{"compound": "Mo(110), with half a layer of O in threefold hollows (2×1)", "system": "reaction Ru(EtCp)2 → C14H17Ru* + H* (by C-H scission, on the surface's metal atoms; Ru(EtCp)2 = bis(ethylcyclopentadienyl)ruthenium), 1.12 nm² cell, gas at 10 Pa", "method": "transition-state theory on optB88-vdW//r2SCAN+rVV10", "remark": "r2SCAN+rVV10 missed its lab check on sticking probabilities; assumes that the H is carried off", "log10 of net reaction events per site per second at 150 °C, disregarding competing reactions": 3.9, "log10 of net reaction events per site per second at 250 °C, disregarding competing reactions": 3.4, "log10 of net reaction events per site per second at 350 °C, disregarding competing reactions": 2.7, "log10 of net reaction events per site per second at 450 °C, disregarding competing reactions": 2.3}
{"compound": "clean C54-TiSi2(001)", "system": "reaction HfCp(OMe)3 → C8H13HfO3* + H* (by C-H scission; HfCp(OMe)3 = (cyclopentadienyl)trimethoxohafnium), supercell area 1.57 nm², p_gas = 10 Pa", "method": "transition-state theory on rev-vdW-DF2//r2SCAN+rVV10", "remark": "this method missed its lab check on sticking probabilities; assumes that the H is carried off; other bonds change too; the slab has a lower form", "log10 of net reaction events per site per second at 150 °C, disregarding competing reactions": 3.7, "log10 of net reaction events per site per second at 250 °C, disregarding competing reactions": 4.1, "log10 of net reaction events per site per second at 350 °C, disregarding competing reactions": 4.1, "log10 of net reaction events per site per second at 450 °C, disregarding competing reactions": 4.0}
{"compound": "bare TaN(100) (cubic, distorted)", "system": "reaction MoCl5 → MoCl4* + Cl* at a full inhibitor layer of pyridine (bound by pyridine → C5H4N* + ½ H2; 5.2 per nm²), supercell area 1.54 nm², p_gas = 10 Pa", "method": "transition-state theory on optB88-vdW//r2SCAN+rVV10", "remark": "not checked against measurements; a product has no bond to the surface, and might desorb; each molecule is taken to wait as the bound ion; from a constrained structure, not a true saddle; its electronic state is in doubt; the adsorbed precursor is ionized, so this holds only at about one per cell; the ideal slab's distortion is peculiar to this cell; the product can fall back, so it assumes a further step that takes 1 s; the reference layer relaxed to a lower form; with estimated vibrations", "log10 of net reaction events per site per second at 250 °C, disregarding competing reactions": -13.3, "log10 of net reaction events per site per second at 400 °C, disregarding competing reactions": -11.0, "log10 of net reaction events per site per second at 550 °C, disregarding competing reactions": -9.6}
{"compound": "clean Co(0001)", "system": "reaction C6H9* + H2 → hexyne + H* at a full inhibitor layer of 3-hexyne (bound by hexyne → C6H9* + ½ H2; 3.4 per nm²), supercell area 1.47 nm², p_gas = 10 Pa", "method": "transition-state theory on rev-vdW-DF2//r2SCAN+rVV10", "remark": "r2SCAN+rVV10 missed its lab check on layers' densities and losses; a higher saddle may lie on the way; a lower path may exist; the loss may only thin the layer", "log10 of net reaction events per site per second at 150 °C, disregarding competing reactions": -2.9, "log10 of net reaction events per site per second at 250 °C, disregarding competing reactions": -0.6, "log10 of net reaction events per site per second at 350 °C, disregarding competing reactions": 1.0, "log10 of net reaction events per site per second at 450 °C, disregarding competing reactions": 2.0}
{"compound": "clean Cu(111)", "system": "reaction [C4H10O3Si]H* + RuO4 → [C4H10O3Si]ORuO2(OH)* at a full inhibitor layer of butyltrihydroxysilane (bound by Si(nBu)(OH)3 → SiC4H11O3* + ½ H2; 5.4 per nm²), supercell area 1.48 nm², p_gas = 10 Pa", "method": "transition-state theory on optB88-vdW//r2SCAN+rVV10", "remark": "not checked against measurements; the reference layer relaxed to a lower form; with estimated vibrations", "log10 of net reaction events per site per second at 150 °C, disregarding competing reactions": -9.2, "log10 of net reaction events per site per second at 250 °C, disregarding competing reactions": -7.4, "log10 of net reaction events per site per second at 350 °C, disregarding competing reactions": -6.7}
{"compound": "H/Si0.5Ge0.5(100)-(2×1) (two H per dimer, one on each atom)", "system": "reaction Ge-H* + MoOCl4 → Ge-MoOCl3* + HCl, supercell area 1.22 nm², p_gas = 10 Pa", "method": "transition-state theory on optB88-vdW//r2SCAN+rVV10", "remark": "r2SCAN+rVV10 missed its lab check on sticking probabilities; an electron probably moves on adsorption; one random arrangement of the alloy; with estimated vibrations", "log10 of net reaction events per site per second at 150 °C, disregarding competing reactions": 1.4, "log10 of net reaction events per site per second at 250 °C, disregarding competing reactions": 1.2, "log10 of net reaction events per site per second at 350 °C, disregarding competing reactions": 1.1, "log10 of net reaction events per site per second at 450 °C, disregarding competing reactions": 1.1}
{"compound": "clean Ru(0001)", "system": "reaction NiCp2 → Ni(C5H5)* + C5H5* (NiCp2 = bis(cyclopentadienyl)nickel) at a full inhibitor layer of (dimethylamino)trimethylsilane (bound by SiMe3(NMe2) → SiC5H14N* + ½ H2; 1.9 per nm²), supercell area 1.57 nm², p_gas = 10 Pa", "method": "transition-state theory on rev-vdW-DF2//r2SCAN+rVV10", "remark": "not checked against measurements; from a constrained structure, not a true saddle; the inhibitors move aside, over an unknown barrier; the top may be a constrained point on the way into the layer; with estimated vibrations", "log10 of net reaction events per site per second at 150 °C, disregarding competing reactions": -7.9, "log10 of net reaction events per site per second at 250 °C, disregarding competing reactions": -6.5, "log10 of net reaction events per site per second at 350 °C, disregarding competing reactions": -5.5}
{"compound": "clean Rh(111)", "system": "reaction [C4H9S]* + MoO2Cl2 → Cl* + [C4H9S]MoO2Cl at a full inhibitor layer of butanethiol (bound by BuSH → C4H9S* + ½ H2; 7.0 per nm²), less one molecule per cell,, supercell area 0.99 nm², p_gas = 10 Pa", "method": "transition-state theory on r2SCAN+rVV10", "remark": "not checked against measurements; from a constrained structure, not a true saddle; r2SCAN+rVV10's magnetism here may be an artefact; the reference layer relaxed to a lower form; the separated products may be too high; the top may be a constrained point on the way into the layer; with estimated vibrations", "log10 of net reaction events per site per second at 250 °C, disregarding competing reactions": -10.0, "log10 of net reaction events per site per second at 400 °C, disregarding competing reactions": -7.7, "log10 of net reaction events per site per second at 550 °C, disregarding competing reactions": -6.3}
{"compound": "a-HfO2 (6.7 OH/nm²)", "system": "reaction [C6H6N]* + ZrCl4 → Cl* + [C6H6N]ZrCl3 at a full inhibitor layer of aniline (bound by aniline + OH* → C6H6N* + H2O; 4.2 per nm²), supercell area 1.19 nm², p_gas = 10 Pa", "method": "transition-state theory on r2SCAN+rVV10", "remark": "not checked against measurements; one patch of a glass that a learned potential made; with estimated vibrations", "log10 of net reaction events per site per second at 150 °C, disregarding competing reactions": -9.3, "log10 of net reaction events per site per second at 250 °C, disregarding competing reactions": -7.7, "log10 of net reaction events per site per second at 350 °C, disregarding competing reactions": -6.6}
{"compound": "clean W(110)", "system": "reaction Hf(NMe2)4 → C8H23HfN4* + H* (by C-H scission; Hf(NMe2)4 = tetrakis(dimethylamido)hafnium) at a full inhibitor layer of (3-aminopropyl)triethoxysilane (bound by APTES → SiC7H18NO2* + C2H5O*; 1.3 per nm²), supercell area 1.48 nm², p_gas = 10 Pa", "method": "transition-state theory on rev-vdW-DF2//r2SCAN+rVV10", "remark": "not checked against measurements; a product has no bond to the surface, and might desorb; assumes that the H is carried off; its electronic state is in doubt; the reference layer relaxed to a lower form; with estimated vibrations", "log10 of net reaction events per site per second at 150 °C, disregarding competing reactions": -21.1, "log10 of net reaction events per site per second at 250 °C, disregarding competing reactions": -18.4, "log10 of net reaction events per site per second at 350 °C, disregarding competing reactions": -16.5}
{"compound": "methylated a-SiO2 representing SiOCH, with surface densities of 2.8 nm⁻² for Si-CH3 and 1.4 nm⁻² for OH", "system": "reaction O-H* + CoCp(CO)2 → O-Co(CO)2* + CpH (CoCp(CO)2 = dicarbonyl(cyclopentadienyl)cobalt) at a full inhibitor layer of acetic acid (bound by AcOH + OH* → C2H3O2* + H2O; 0.7 per nm²), supercell area 1.45 nm², p_gas = 10 Pa", "method": "transition-state theory on rev-vdW-DF2//r2SCAN+rVV10", "remark": "not checked against measurements; one patch of a glass that a learned potential made; the slab may have a lower form; with estimated vibrations", "log10 of net reaction events per site per second at 150 °C, disregarding competing reactions": -22.3, "log10 of net reaction events per site per second at 250 °C, disregarding competing reactions": -18.2, "log10 of net reaction events per site per second at 350 °C, disregarding competing reactions": -15.4}
{"compound": "W-terminated WC(0001), bare", "system": "reaction Hf(NEtMe)4 → Hf(NEtMe)3* + NEtMe* (Hf(NEtMe)4 = tetrakis(ethylmethylamido)hafnium), supercell area 0.88 nm², p_gas = 10 Pa", "method": "transition-state theory on r2SCAN+rVV10", "remark": "this method missed its lab check on sticking probabilities; a lower, reacted state exists; crowded by its periodic images; the product can fall back, so it assumes a further step that takes 1 s; with estimated vibrations", "log10 of net reaction events per site per second at 150 °C, disregarding competing reactions": -8.0, "log10 of net reaction events per site per second at 250 °C, disregarding competing reactions": -6.7, "log10 of net reaction events per site per second at 350 °C, disregarding competing reactions": -5.8, "log10 of net reaction events per site per second at 450 °C, disregarding competing reactions": -5.1}
{"compound": "clean (110)-oriented NiAl surface", "system": "reaction Ru(dmbd)(CO)3 → C9H9O3Ru* + H* (by C-H scission; Ru(dmbd)(CO)3 = tricarbonyl(2,3-dimethylbutadiene)ruthenium), supercell area 0.92 nm², p_gas = 10 Pa", "method": "transition-state theory on r2SCAN+rVV10", "remark": "this method missed its lab check on sticking probabilities; assumes that the H is carried off; other bonds change too; the adsorbed molecule has a nearly broken bond; with estimated vibrations", "log10 of net reaction events per site per second at 150 °C, disregarding competing reactions": 0.6, "log10 of net reaction events per site per second at 250 °C, disregarding competing reactions": 2.5, "log10 of net reaction events per site per second at 350 °C, disregarding competing reactions": 1.7, "log10 of net reaction events per site per second at 450 °C, disregarding competing reactions": 1.0}
{"compound": "a-MoO3 with 4.1 OH/nm² (Mo native oxide model)", "system": "reaction [C2H5O]* + HfCl4 → Cl* + [C2H5O]HfCl3 at a full inhibitor layer of ethanol (bound by EtOH + OH* → C2H5O* + H2O; 3.4 per nm²), supercell area 1.46 nm², p_gas = 10 Pa", "method": "transition-state theory on ωB97M-V//r2SCAN+rVV10", "remark": "not checked against measurements; from a constrained structure, not a true saddle; its electronic state is in doubt; one patch of a glass that a learned potential made; with estimated vibrations", "log10 of net reaction events per site per second at 150 °C, disregarding competing reactions": 1.2, "log10 of net reaction events per site per second at 250 °C, disregarding competing reactions": 3.8, "log10 of net reaction events per site per second at 350 °C, disregarding competing reactions": 3.7}
{"compound": "clean (100)-oriented TiN surface", "system": "reaction RuCpEt(CO)2 → Ru(C5H5)Et(CO)* + CO* (RuCpEt(CO)2 = dicarbonyl(cyclopentadienyl)(ethyl)ruthenium) at a full inhibitor layer of acetic acid (bound by AcOH → C2H3O2* + ½ H2; 5.6 per nm²), less one molecule per cell,, supercell area 1.78 nm², p_gas = 10 Pa", "method": "transition-state theory on rev-vdW-DF2//r2SCAN+rVV10", "remark": "not checked against measurements; the product can fall back, so it assumes a further step that takes 1 s; with estimated vibrations", "log10 of net reaction events per site per second at 150 °C, disregarding competing reactions": -25.2, "log10 of net reaction events per site per second at 250 °C, disregarding competing reactions": -23.5, "log10 of net reaction events per site per second at 350 °C, disregarding competing reactions": -22.3}
{"compound": "amorphous Si3N4 with surface densities of 4.3 NH2 and 4.3 NH per nm²", "system": "reaction [C8H18O3P]* + Mo(CO)6 → [C8H18O3P]Mo(CO)5* + CO at a full inhibitor layer of octylphosphonic acid (bound by OctPO3H2 + NH2* → PC8H18O3* + NH3; 4.3 per nm²), less one molecule per cell,, supercell area 1.16 nm², p_gas = 10 Pa", "method": "transition-state theory on optB88-vdW//r2SCAN+rVV10", "remark": "not checked against measurements; its edge-sharing tetrahedra may be unusually reactive; one patch of a glass that a learned potential made; the reference layer relaxed to a lower form; the slab has a lower form; with estimated vibrations", "log10 of net reaction events per site per second at 150 °C, disregarding competing reactions": -16.2, "log10 of net reaction events per site per second at 250 °C, disregarding competing reactions": -13.1, "log10 of net reaction events per site per second at 350 °C, disregarding competing reactions": -11.1}